DFT results

compound  case  method  remark  ΔEel for the reaction [eV]  free energy of reaction, ΔGr, at 200 °C and a partial pressure of 1 bar for each gas [eV]  free energy of reaction, ΔGr, at 300 °C and a partial pressure of 1 bar for each gas [eV]  free energy of reaction, ΔGr, at 400 °C and a partial pressure of 1 bar for each gas [eV]
reaction NiCp(NO)(g) + 5/2 SiH2I2(g) → NiSi(s) + cyclo[CH(SiI3)CHCHCHCH](g) + 1/2 SiI2(g) + 1/2 I2(g) + NH3(g) + H2O(g)  -  rev-vdW-DF2  this method missed its lab check, putting depositions too far uphill  -3.29  -3.14  -3.18  -3.23
reaction MoCp(CO)2(NO)(g) + 1/9 NH3(g) → Mo(s) + 5/6 CpH(g) + 17/6 CO(g) + 5/9 N2(g) + 1/6 H2O(g)  -  optB88-vdW//rev-vdW-DF2  this method missed its lab check, putting depositions too far uphill  1.87  -0.67  -1.15  -1.63
net deposition reaction ZrI₄ (g) + 4 SiH₃N(CH₃)₂ (g) -> ZrSi₂ (s) + 4 CH₃NCH₂ (g) + 2 SiI₂ (g) + 8 H₂ (g)  -  optB88-vdW//rev-vdW-DF2  this method missed its lab check, putting depositions too far uphill  8.85  2.40  1.27  0.13
reaction NbH3Cp2(g) + 13/3 SiH2I2(g) → NbSi2(s) + cyclo[CH(SiH3)CHCHCHCH](g) + 5/3 CH3CCH(g) + 4/3 SiI2(g) + 1/2 H2(g) + 6 HI(g)  -  optB88-vdW//rev-vdW-DF2  this method missed its lab check, putting depositions too far uphill  7.28  3.38  2.63  1.88
reaction 3/4 Co(s) + N2O(g) → 1/4 Co3O4(s) + N2(g)  -  optB88-vdW//rev-vdW-DF2  not checked against measurements  -2.59  -2.52  -2.50  -2.48
the reaction 1/2 [ScI3]2(g) + 5/2 SiH4(g) → ScSi(s) + 3/2 SiI2(g) + 5 H2(g)  -  rev-vdW-DF2  this method missed its lab check, putting depositions too far uphill  2.88  0.67  0.25  -0.17
reaction Rh(cod)Cp(g) + 5/18 (CH3)3CNH2(g) → Rh(s) + cod(g) + 35/18 CH3CCH(g) + 5/18 HCN(g)  cod: 1,5-cyclooctadiene  RPBE//rev-vdW-DF2  this method missed its lab check, putting depositions too far uphill  3.08  1.05  0.67  0.28
the reaction Ru(Me-amd)2(CO)2(g) + 6 AlH3(N(CH3)3)(g) → RuAl6(s) + 6 N(CH3)3(g) + 4 HCN(g) + 2 CO(g) + 8 H2(g) + 4 CH4(g)  Me-amd: N,N'-dimethylacetamidinate  RPBE//rev-vdW-DF2  this method missed its lab check, putting depositions too far uphill  -0.46  -12.10  -14.32  -16.54
reaction WCl₅(gas) + 5/2 CH₃CH₂OH(gas) ⟶ W(solid) + 5/2 CH₃CHO(gas) + 5 HCl(gas)  -  r2SCAN+rVV10//rev-vdW-DF2  this method missed its lab check, putting depositions too far uphill  3.33  0.05  -0.49  -1.04
reaction Pt(MeCp)(CH3)3(g) + 3/8 CH3OH(g) → Pt(s) + cyclo[C(CH2)CHCHCHCH](g) + 3/2 C2H2(g) + 3/8 CO(g) + 17/4 H2(g)  -  RPBE//rev-vdW-DF2  this method missed its lab check, putting depositions too far uphill  5.04  0.53  -0.20  -0.94
reaction Ru(hfac)2(CO)2(g) + 7/9 (CH3)3CNH2(g) → Ru(s) + 4 CF3CHO(g) + 13/9 CH3CCH(g) + 7/9 HCN(g) + 2 CO(g)  hfac: hexafluoroacetylacetonate  optB88-vdW//rev-vdW-DF2  this method missed its lab check, putting depositions too far uphill  9.05  2.78  1.60  0.44
reaction TiI4(g) + 3/2 (CH3)3CNH2(g) → TiN(s) + CH3C(CH2)CH3(g) + 1/2 CH3C(CH3)NH(g) + 1/2 CH3I(g) + 7/2 HI(g)  -  optB88-vdW//rev-vdW-DF2  this method missed its lab check, putting depositions too far uphill  2.88  0.30  -0.12  -0.53
reaction Ru(CO)4(g) + Al(CH3)3(g) → RuAl(s) + 3/2 C2H6(g) + 4 CO(g)  -  RPBE//rev-vdW-DF2  this method missed its lab check, putting depositions too far uphill  -0.11  -2.05  -2.44  -2.81
reaction HfI4(g) + 7/3 SiH3CH3(g) → HfSi(s) + 4/3 SiI3CH3(g) + 3 H2(g) + CH4(g)  -  optB88-vdW//rev-vdW-DF2  this method missed its lab check, putting depositions too far uphill  0.34  -0.49  -0.65  -0.82
reaction Ni(EtCp)2(g) + 28 O3(g) → Ni(s) + 14 CO2(g) + 9 H2(g) + 28 O2(g)  -  rev-vdW-DF2  this method missed its lab check, putting depositions too far uphill  -92.02  -107.20  -110.14  -113.04
reaction 12 ScSi(s) + [Sc(N(CH3)2)3]2(g) → 8 ScH2(s) + 6 ScN(s) + 12 SiC(s) + 10 H2(g)  -  rev-vdW-DF2  this method missed its lab check, putting depositions too far uphill  -18.62  -25.18  -25.76  -26.37
the reaction 3 W(s) + AlH3(N(CH3)3)(g) → AlN(s) + 3 WC(s) + 6 H2(g)  -  optB88-vdW//rev-vdW-DF2  this method missed its lab check, putting depositions too far uphill  -3.17  -6.72  -7.24  -7.77
the reaction 2 Ni(iPr-amd)2(g) + 3/2 SiH3Cl(g) → Ni2Si(s) + 4 CH3CH(CH3)NC(CH3)NC(CH3)CH3(g) + 1/2 SiHCl3(g) + 4 H2(g)  iPr-amd: N,N'-diisopropylacetamidinate  optB88-vdW//rev-vdW-DF2  this method missed its lab check, putting depositions too far uphill  0.11  -4.42  -5.21  -6.00
reaction 2 CoSi2(s) + CoH(PF3)4(g) → 2 CoP2(s) + CoSi(s) + 3 SiF4(g) + 1/2 H2(g)  -  optB88-vdW//rev-vdW-DF2  this method missed its lab check, putting depositions too far uphill  -10.19  -11.74  -12.03  -12.31
reaction Ir(cod)Cp(g) + 23/5 N2H4(g) → Ir(s) + 46/5 HCN(g) + 11/2 H2(g) + 19/5 CH4(g)  cod: 1,5-cyclooctadiene  optB88-vdW//rev-vdW-DF2  this method missed its lab check, putting depositions too far uphill  5.50  -5.98  -7.92  -9.87
reaction 1/3 AlH3(N(CH3)3)(g) + 1/3 [CuI]3(g) → Cu(s) + 1/3 AlI3(g) + 1/3 N(CH3)3(g) + 1/2 H2(g)  -  optB88-vdW//rev-vdW-DF2  this method missed its lab check, putting depositions too far uphill  -0.74  -0.99  -1.04  -1.09
reaction 3 MoO2Br2(g) + 12 SiH3Cl(g) → MoSi2(s) + 2 MoOBr3(g) + 6 SiCl2(g) + 4 SiO(g) + 18 H2(g)  -  RPBE//rev-vdW-DF2  this method missed its lab check, putting depositions too far uphill  12.52  2.54  0.67  -1.21
the reaction TiI4(g) + 2 SiCl4(g) + 6 H2(g) → TiSi2(s) + 8 HCl(g) + 4 HI(g)  -  rev-vdW-DF2  this method missed its lab check, putting depositions too far uphill  8.72  6.32  5.85  5.37
reaction CoCp(CO)2(g) + 5/2 SiH2I2(g) → CoSi2(s) + CpH(g) + 1/2 SiI2(g) + 2 CO(g) + 4 HI(g)  -  r2SCAN+rVV10//rev-vdW-DF2  this method missed its lab check, putting depositions too far uphill  3.66  0.94  0.42  -0.08
reaction 1/2 [Al(N(CH3)2)3]2(g) + NiCp(NO)(g) → NiAl(s) + CpH(g) + 3 CH3NCH2(g) + 1/2 N2(g) + H2O(g)  -  rev-vdW-DF2  this method missed its lab check, putting depositions too far uphill  1.63  -1.90  -2.56  -3.21
reaction 5 MoO2Br2(g) + 8 SiHCl3(g) + 18 H2(g) → Mo5Si3(s) + 5 SiBr2(g) + 24 HCl(g) + 10 H2O(g)  -  optB88-vdW//rev-vdW-DF2  this method missed its lab check, putting depositions too far uphill  20.49  15.47  14.11  12.79
reaction 2 Ni(CH2CHCH2)Cp(g) + 7 [Al(CH3)2Cl]2(g) + 17/2 H2(g) → Ni2Al3(s) + 2 Al(CH2CHCH2)(CH3)2(g) + 2 AlCp(g) + 7 Al(CH3)Cl2(g) + 17 CH4(g)  -  rev-vdW-DF2  this method missed its lab check, putting depositions too far uphill  -3.86  -9.67  -11.05  -12.36
the reaction 3 HfSi(s) + Si3H8(g) → 3 HfSi2(s) + 4 H2(g)  -  r2SCAN+rVV10//rev-vdW-DF2  not checked against measurements  -0.73  -2.21  -2.48  -2.76
the reaction TiN(s) + Ti(CH3CH(CH3)O)4(g) → 2 TiO2(s) + 5 C(s) + 1/2 N2(g) + 7 CH4(g)  -  rev-vdW-DF2  this method missed its lab check, putting depositions too far uphill  -5.05  -9.42  -10.19  -10.95
reaction Ta(N(CH3)2)5(g) + (CH3)2NNH2(g) → TaN(s) + 4 HN(CH3)2(g) + 2 CH3NCH2(g)  -  rev-vdW-DF2  this method missed its lab check, putting depositions too far uphill  0.08  -3.28  -3.92  -4.57
the reaction Co(CH2CHCH2)(CO)3(g) + 3/8 (CH3)3CNH2(g) → Co(s) + 3/8 CH3C(CH2)NH2(g) + 13/8 CH2CCH2(g) + 3/2 CO2(g)  -  RPBE//rev-vdW-DF2  this method missed its lab check, putting depositions too far uphill  1.40  -0.16  -0.45  -0.74
net deposition reaction HfCl₄ (g) + 8 SiH₃Cl (g) -> HfSi₂ (s) + 6 SiCl₂ (g) + 12 H₂ (g)  -  rev-vdW-DF2  this method missed its lab check, putting depositions too far uphill  8.28  2.44  1.36  0.27